At the r2SCAN, against HSE06's band edges level, Al on Si's site in forsterite (Mg2SiO4) in Pnma shows an acceptor ionization energy of 2.10 eV, a deepest defect transition level, from the nearer of the VBM and CBM of 2.10 eV, a peak emission energy E_em of the defect of 3.19 eV and a classical carrier capture barrier ΔE_b of 1.82 eV.

At the r2SCAN, against HSE06's band edges level, interstitial K in scheelite-type BaMoO₄ shows an acceptor ionization energy of 5.29 eV.

According to a hydrogen-like model (on r2SCAN's band mass), a Cd atom occupying an Al lattice site in Ga₇AlP₈ in F4̄3m (remark: a hydrogen-like estimate) has an acceptor ionization energy of 0.07 eV and a deepest defect transition level, from the nearer of the VBM and CBM of 0.07 eV.

At the a hydrogen-like model (on r2SCAN+rVV10's band mass) level, interstitial O in PbSnTe2 in P4/mmm (remark: a hydrogen-like estimate) shows an acceptor ionization energy of 0.00 eV and a deepest defect transition level, from the nearer of the VBM and CBM of 0.00 eV.

According to r2SCAN+rVV10, against HSE06's band edges, Ag on Zn's site in Zn2TeSe in P-4m2 has an acceptor ionization energy of 0.22 eV and a deepest defect transition level, from the nearer of the VBM and CBM of 0.22 eV.

At the r2SCAN, against HSE06's band edges level, a substitutional Tl atom in diamond cubic Si in Fd3̄m shows an acceptor ionization energy of 0.29 eV and a deepest defect transition level, from the nearer of the VBM and CBM of 0.29 eV.

At the r2SCAN+rVV10, against HSE06's band edges level, interstitial P in galena (PbS) in Fm-3m shows an acceptor ionization energy of 0.33 eV and a deepest defect transition level, from the nearer of the VBM and CBM of 0.33 eV.

According to r2SCAN+rVV10, against HSE06's band edges, interstitial S in Sb₂Te₃ in C2/m has an acceptor ionization energy of 0.29 eV and a deepest defect transition level, from the nearer of the VBM and CBM of 0.23 eV.